DFT results

With r²SCAN+rVV10, we obtain for a free-standing (111) film of 5 cation layers cut from cubic P-43m ZrO2 (with 4 H2O taken up on each face per 45 Å² cell) (remark: not checked against measurements; the film left that phase as it relaxed, and what it became depends on the search; some molecules are loosely bound and turn easily; sensitive to the arrangement of H) an interlayer separation Δz between cation planes 1 and 2 (plane 1 on the higher-vacuum-level side) of 3.022 angstrom, an interlayer separation Δz between cation planes 2 and 3 (plane 1 on the higher-vacuum-level side) of 2.997 angstrom, an interlayer separation Δz between cation planes 3 and 4 (plane 1 on the higher-vacuum-level side) of 2.994 angstrom and an interlayer separation Δz between cation planes 4 and 5 (plane 1 on the higher-vacuum-level side) of 3.017 angstrom.

Calculations on an unsupported (101) nanosheet comprising 3 cationic layers of t-HfO2 (P42/nmc) (each surface loses 4 O per 45 Å² cell and gains 2 F per O lost, hkl referred to a 3.6 × 3.6 × 5.2 Å cell) with r²SCAN+rVV10 (remark: not checked against measurements; it may have no barrier to the lower form; only metastable) yield a distance between cation planes 1 and 2, counting inward from the surface (average of top and bottom faces) of 2.958 angstrom.

Calculations on an unsupported (001) nanosheet comprising 6 cationic layers of t-Hf0.5Zr0.5O2 (P42/nmc) (indexed with a = 3.6 Å, b = 3.6 Å, c = 5.2 Å, alternating Hf/Zr layers, coverage of 1 HF per 26 Å² surface cell on each side) with r²SCAN+rVV10 (remark: not checked against measurements; the film left that phase as it relaxed, and what it became depends on the search) yield a distance between cation planes 1 and 2, counting inward from the surface (average of top and bottom faces) of 2.632 angstrom, a distance between cation planes 2 and 3, counting inward from the surface (average of top and bottom faces) of 2.620 angstrom and a distance between cation planes 3 and 4, counting inward from the surface (average of top and bottom faces) of 2.630 angstrom.